Calculated properties

Sc2IrAu [P4/mmm]
functional: r²SCAN
ε″ (interband, 3 eV): 8.8
ε″ (interband, 5 eV): 9.6

SrAg2InS4 [I-42m, tetragonal]
functional: r²SCAN
bulk modulus: 55 GPa